Compound  Symmetry  Method  Volume per atom [Å3/atom]
BiF6Si  C2/m  r2SCAN+rVV10  13